DFT results

| Formula | Space group | Functional | Result |
|---|---|---|---|
| PbInBr₃ | R3̄, rhombohedral | HSE06 hybrid DFT | calculated least direct gap 3.22 eV |
| InTa2Se4 | Imm2 | r2SCAN meta-GGA | energy of formation -0.8 eV/atom |
| Rb₂TeSe₂ | Cmc2₁, orthorhombic | r²SCAN+rVV10 | density-of-states mass of the electrons 1.55 mₑ; electron mass in the lightest direction 0.28 mₑ; electron mass in the heaviest direction 24.99 mₑ; electrons' distance to the next band at their edge 0.39 eV; density-of-states mass of the holes 1.96 mₑ; hole mass in the lightest direction 1.00 mₑ |
| Ni₆SnSe₂ | I4̄m2, tetragonal | r²SCAN+rVV10 | calculated band gap 0.0 eV |